Compound  System  Method  Remark  Result
gaseous ZnEt2(NCMe)  name: (acetonitrile)diethylzinc  G0W0@ωB97X-D3(BJ)//ωB97X-D3(BJ)  -  vertical ionization energy from occupied level 1 (counted from the HOMO, degenerate levels as one) 8.0 eV
amorphous Si₃N₄ surface carrying 4.3 × 10¹⁴ NH₂/cm² and 4.3 × 10¹⁴ NH/cm²  band of the antisymmetric N-H stretch of NH2 bonded to Si (the lower in wavenumber of 2 such; one mode per cell) at the reacting site before the step N-H* + SiMe3(NMe2) → N-SiMe3* + HNMe2, slab model with a cell area of 1.2 nm²  PBEsol  one small patch, and a learned potential made the glass  average length of the stretching bonds 1.025 angstrom